Simulation summary

chalcopyrite-type GeP<sub>2</sub>Zn, temperature: 300 | GGA-PBEsol | lattice thermal conductivity in its best direction at 300 K by the Boltzmann equation in PBEsol 40.59 W/(m K) | mean lattice thermal conductivity with one isotope of each element at 300 K by the Boltzmann equation in PBEsol 44.81 W/(m K) | share of the heat-carrying phonons' scattering that is by four-phonon collisions at 300 K by the Boltzmann equation in PBEsol 12.3 % | free path beyond which half of the heat is carried at 300 K by the Boltzmann equation in PBEsol 441.6 nm | lattice thermal conductivity along a at 300 K by the Boltzmann equation in PBEsol 40.57 W/(m K) | lattice thermal conductivity along b at 300 K by the Boltzmann equation in PBEsol 40.57 W/(m K); vs observed: thermal conductivity = 35 W/(m K) (single crystal, in the basal plane)
stannite CuGaSe<sub>4</sub>Zn<sub>2</sub> | HISS | calculated band gap by HISS 2.27 eV | calculated excess of the least direct gap over the band gap by HISS 0.00 eV